YSc4N5 (R-3m), Vac_N× defect (site 2 of 3), 30-atom cell, chemical potentials of the pure elements
functional: DFT (PBE)
remark: doubtful: it includes the strain energy of another functional's geometry
ΔE_f: 3.15 eV

CSi3 (P3m1), (11-20) face, 11.8 Å thick film
functional: DFT (PBEsol)
E_vac − E_F: 4.61 eV

AsP (C2)
functional: PBE+D3(BJ)
formation enthalpy: 0.05 eV/atom

Pb2Ge2TeSe3 (Cm)
functional: DFT (PBE)
remark: doubtful
mixing enthalpy with respect to R3m Ge4TeSe3 and R3m Pb4TeSe3: 2.250 meV atom⁻¹

NbP (I41md), (110) face, 4.7 Å thick film
functional: DFT-LDA
remark: doubtful: it includes the strain energy of another functional's geometry
surface energy σ: 2.44 J m-2

PdNi, (100)-oriented film, slab thickness ca. 13 Å, Miller indices {111} in the underlying cubic lattice, Cu substitution at the outermost Pd positions
functional: DFT (PBEsol)
density of states within about 0.2 eV of the Fermi energy: 1.446 states/eV per atom
spin polarization near the Fermi level: -73.41 %
maximum local spin moment: 0.778 Bohr magnetons

Ta4NbN5 (P-6m2), Zr substituting for Nb, 1 in 4
functional: DFT (PBEsol)
remark: doubtful
density of states within about 0.4 eV of the Fermi energy: 0.134 states/eV per atom

WRe2S6, two-dimensional (2D) nanosheet
functional: DFT-LDA
density of states within about 0.4 eV of the Fermi energy: 0.588 states/eV per atom